We ran AM05 on the (001) Mg2C3 surface (space group Pnnm) (d_slab = 7.4 Å) and found that its electron affinity is 2.18 eV. When O substituting for N in Al4NPAs2 (space group Pmm2) (1 in 4) is calculated with DFT (r2SCAN), the lattice constant a is 3.828 Å, the lattice constant b is 7.571 Å, the lattice constant c is 5.176 Å, the mean distance from the doped site to its 4 nearest neighbours is 2.225 Å and the change in volume per atom is 1.399 %. We ran PET-OMAD-S (machine-learned potential) on a neutral nickel monovacancy (V(Ni)) (site 3 of 3) in MoNi7 (space group P-6m2) (24-atom host supercell, Mo-rich regime) and found that its formation energy is 1.76 eV. We ran DFT (r2SCAN) on YScAgCu (space group P4mm) and found that its lattice constant a is 3.396 Å, its lattice constant c is 7.023 Å, its density is 6.260 g/cm³, its mean distance to the nearest neighbour is 2.889 Å and its shortest distance between two atoms is 2.793 Å. When PtAg2Cu3 (space group R3m) is calculated with PET-OMat-S (machine-learned potential) (remark: without LO-TO splitting), the highest zone-center phonon is 232 cm-1. When an antimony substitutional on tin (Sb(Sn)) (site 2 of 2) in HfNbSn2S8 (space group P3m1) (substituted fraction x = 1/6) is calculated with rVV10, the density of states within about 0.4 eV of the Fermi level is 0.272 states/eV per atom. When a tin substitutional on arsenic (Sn(As)) in Pt5GaAs (space group P4/mmm) (substituted fraction x = 1/4) is calculated with MACE-MPA-0 (machine-learned potential), the substitution energy is 0.23 eV. We ran AM05 on Zr4N (space group Pm-3m) and found that its density of states within about 0.4 eV of the Fermi level is 0.872 states/eV per atom. When Sc2ZnN (space group Cmcm) is calculated with DFT (PBEsol), the volume is 14.7 Å³/atom. When AgAlTe2 (space group Pmn21) is calculated with hybrid DFT (HSE06), the lattice constant a is 4.428 Å, the lattice constant b is 8.944 Å, the lattice constant c is 6.295 Å, the density is 5.197 g/cm³, the mean distance to the nearest neighbour is 2.611 Å and the shortest distance between two atoms is 2.511 Å. When a phosphorus substitutional on selenium (P(Se)) (site 4 of 4) in Mo3ReSe8 (space group Imm2) (substituted fraction x = 1/16) is calculated with PET-OMat-S (machine-learned potential) (remark: doubtful: it includes the strain energy of another functional's geometry), the substitution energy is 0.12 eV. When Ba5Ca (space group P4/mmm) is calculated with DFT (r2SCAN), the density of states within about 0.2 eV of the Fermi level is 1.269 states/eV per atom. We ran BEEF-vdW on the (101) surface of MoNi4 (space group I4/m) (11.9 Å film) and found that its work function is 4.94 eV. We ran r²SCAN+rVV10 on Pt substituting for Li in FrLiPo (space group P4/nmm) (1 in 8) and found that its net spin moment of the cell is 1 μB and its largest spin moment on one atom is 0.465 μB. We ran hybrid DFT (HSE06) on Zr3Co8In (space group P3m1) (remark: doubtful) and found that its formation energy is -0.26 eV/atom. We ran DFT (PBEsol) on an aluminum substitutional on germanium (Al(Ge)) (4-fold site) in MgGe2O5 (space group C2/c) (substituted fraction x = 1/8) (remark: doubtful) and found that its net spin moment of the cell is 0.333 μB and its largest spin moment on one atom is 0.112 μB. When a zirconium substitutional on niobium (Zr(Nb)) in ordered Ta0.5Nb0.5W (space group F-43m) (substituted fraction x = 1/8) is calculated with r²SCAN+SOC, the substitution energy is 0.75 eV. When Mg substituting for Pb (site 1 of 2) in Pb3O4 (space group Pbam) (1 in 12) is calculated with DFT (r2SCAN), the substitution energy is -0.97 eV. We ran OFR2 on a titanium substitutional on niobium (Ti(Nb)) in 1T-NbTe2 (substituted fraction x = 1/9) and found that its density of states within about 0.4 eV of the Fermi level is 0.609 states/eV per atom. We ran DFT (r2SCAN) on MnFeGa12 (space group Amm2) and found that its density of states within about 0.4 eV of the Fermi level is 0.333 states/eV per atom. We ran SevenNet-l3i5+D3(BJ) (machine-learned potential) on WMoSe2Te2 (space group C2/m) (remark: without LO-TO splitting) and found that its highest zone-center phonon is 306 cm-1. We ran vdW-DF3-opt2 on the (100) surface of AgCuIn2S4 (space group I-42m) (5.6 Å film) and found that its electron affinity is 4.82 eV. We ran hybrid DFT (HSE06) on the (111) surface of Pd2P (space group Fm-3m) (19.6 Å film) (remark: doubtful: it includes the strain energy of another functional's geometry) and found that its surface energy is 0.61 J/m2. We ran DFT (r2SCAN) on La2Au3Ag (space group Fmmm) and found that its density of states within about 0.4 eV of the Fermi level is 0.714 states/eV per atom. We ran DFT (LDA) on a neutral Zn vacancy in Cs4CdZnPb2 (space group C2/m) (32-atom cell) and found that its calculated gap between filled and empty levels is 0.000 eV. We ran r²SCAN+rVV10 on ZrIrSi (space group Pnma) and found that its formation energy is -1.21 eV/atom. When ZrRuSi (space group P21/m) is calculated with hybrid DFT (HSE06), the calculated band gap is 0.00 eV. Experimentally, ZrRuSi (Fe2P type, P-62m) has a band gap of 0 eV (a metal, no gap). We ran DFT (PBEsol) on a neutral chromium monovacancy (V(Cr)) in TiCrCo2 (space group P4/mmm) (vs. pure elements, 32 atoms/cell) and found that its formation energy is 1.91 eV. When Sr5CaSe6 (space group P-62m) is calculated with DFT (PBEsol), the energy of mixing from CaSe and SrSe in the P63/mmc structure is 6.006 meV/atom and the hole mass (harmonic mean over directions) is 0.332 m_e. We ran DFT (r2SCAN) on LiSn15Se16 (space group Im-3m) and found that its lattice constant a is 11.95 Å. When a titanium substitutional on scandium (Ti(Sc)) in Sc2FeCo3 (space group R-3m) (substituted fraction x = 1/8) is calculated with DFT (r2SCAN) (remark: doubtful), the lattice constant a is 4.948 Å, the lattice constant c is 11.66 Å, the mean distance from the doped site to its 16 nearest neighbours is 2.875 Å and the change in volume per atom is -1.121 %. We ran hybrid DFT (HSE06) on In2Ga5Sb7 (space group Cm) and found that its formation energy is -0.23 eV/atom.